First-principles data

| formula | symmetry | case | method | result |
|---|---|---|---|---|
| Ti₂ZnN | Cmcm, orthorhombic | - | r2SCAN meta-GGA | elongation of the equilibrium crystal habit 1.01; flatness of the Wulff polyhedron 1.17; Wulff area ratio A_{hkl}/A_total for the dominant form 38.2 %; weighted surface energy of the Wulff shape 1.89 J m⁻²; formation energy of a 5-nanometer particle -0.979 eV per atom; Wulff crystal sphericity 0.90 |
| RbTi₃Te₅ | P6/mmm, hexagonal | - | r2SCAN+rVV10 | formation energy -0.92 eV per atom |
| half-Heusler YAuSn | - | H interstitial | the study of a defect (r2SCAN, against HSE06's band edges) | defect formation energy at mid-gap under the most favorable growth conditions 1.56 eV |
| Ta₁₆Ru₄₈Be | P3m1, trigonal | NSP calculation | r2SCAN meta-GGA | formation energy 0.07 eV per atom |